Calculated properties

Calculations on Ga2Si3O9 in P-1 with r²SCAN yield a volume of 8.5 Å³/atom.